Ba4Au3Zn (Pmm2, No. 25), In substituting for Zn, 1 in every 4 substituted; r2SCAN meta-GGA; substitutional energy: -0.53 eV